Computed values

Ge1 I6 Mn2 (P-31m) was studied in r2SCAN (remark: not the ground state), where its hole effective mass (harmonic mean over directions) equals 1.321 m₀ and its highest spin moment of any atom equals 4.632 Bohr magnetons.
Ag2 Ge1 Mg1 Se4 (I-4) was studied in TASK, where its hole effective mass (harmonic mean over directions) equals 0.521 m₀.